Computed values

Calculations on monoclinic SnSeS (space group P2/m, #10) with r2SCAN+rVV10 yield a highest zone-center phonon frequency of the computed cell of 317.1 1/cm and an excess enthalpy over a mechanical mixture of R-3m SnSe2 and R-3m SnS2 of 6.539 meV/atom. Calculations on tetragonal ZnSiP2 (space group P-4m2, #115) with HSE06 yield a highest zone-center phonon frequency of the computed cell of 520.6 1/cm. With PBEsol, we obtain for orthorhombic K2RbF3 (space group Immm, #71) a highest zone-center phonon frequency of the computed cell of 310.0 1/cm. With r2SCAN, we obtain for Cu2HgSnTeSe3 (space group Cm) a highest zone-center phonon frequency of the computed cell of 220.7 1/cm and an excess enthalpy over a mechanical mixture of I-42m Cu2HgSnTe4 and I-42m Cu2HgSnSe4 of 8.916 meV/atom. With r2SCAN, we obtain for monoclinic FeCaOS (space group P21, #4) (biaxially strained by -1.2% in the (100) plane) a highest zone-center phonon frequency of the computed cell of 590.7 1/cm, a largest on-site spin moment of 3.145 μ_B, an E(ε) − E(0) of 2.160 meV/atom and a ⟨σ∥⟩ (tension positive) of -1.648 GPa. Calculations on tetragonal Pd2Fe3 (space group I4/mmm, #139) with MACE-MPA-0 (machine-learned potential) yield a highest zone-center phonon frequency of the computed cell of 229.7 1/cm. With PBEsol, we obtain for CaZnOS (space group P63mc) a highest zone-center phonon frequency of the computed cell of 604.9 1/cm. Calculations on ZnCdTe2 (space group Pmc21) with r2SCAN yield a highest zone-center phonon frequency of the computed cell of 176.2 1/cm. Calculations on Na4Br3F (space group Pm-3m) with PBEsol+D3(BJ) yield a highest zone-center phonon frequency of the computed cell of 222.1 1/cm, a mh* (harmonic average over directions) of 1.248 m₀, an arithmetic mean of the Voigt and Reuss shear moduli of 15.91 GPa, a Hill Young's modulus EH of 40.14 GPa, a Poisson's ratio (Voigt–Reuss–Hill average) of 0.261 and a polycrystalline longitudinal sound velocity of 3.880 km s⁻¹. Calculations on monoclinic PbBa2SiSe6 (space group C2, #5) with PBEsol yield a highest zone-center phonon frequency of the computed cell of 438.5 1/cm. With SevenNet-0 (machine-learned potential), we obtain for monoclinic Ni2Pt2Mn (space group C2/m, #12) a highest zone-center phonon frequency of the computed cell of 319.1 1/cm. With MACE-MPA-0+D3(BJ) (machine-learned potential), we obtain for orthorhombic Bi4TeSO12 (space group C222, #21) a highest zone-center phonon frequency of the computed cell of 980.9 1/cm.